Calculated properties

We ran HISS on Re at the W position in 2H-WSe$_{2}$ (total magnetic moment 1 μB for q = 0 and 0 μB for q = -1) (remark: probably too deep; this method missed its lab check) and found that its trap level E$_{t}$ − E$_{v}$ (-1/0) is 1.42 eV and its trap depth E$_{c}$ − E$_{t}$ (-1/0) is 0.12 eV.